Calculated properties

We ran DFT-r2SCAN on tetragonal Pt5SiAs in P4/mmm, No. 123 and found that its colour CIELAB (L*) is 85, its colour CIELAB (a*) is -4, its colour CIELAB (b*) is 3 and its colour CIELAB (C*) is 5.
When trigonal Co2Ni7 intermetallic in P-31m, No. 162 is calculated with DFT-r2SCAN, the volume is 10.5 Å³/atom.